Calculated properties

clean (110) surface of tantalum, surface Ta atom (bonded to 10 Ta, and to 2 C and 2 O of the adsorbate; level with the adsorbate-free surface's top heavy atom; one of 2 alike) beside intact adsorbed Mo(CO)6, areal coverage of 0.81 per square nanometer by r2SCAN+rVV10 -> Ta-Ta bond length (min) 2.82 Å, largest bond length d(Ta–Ta) 3.29 Å, interatomic distance of the Ta-C bond (substrate to adsorbate) 2.20 Å, interatomic distance of the Ta-O bond (substrate to adsorbate) 2.28 Å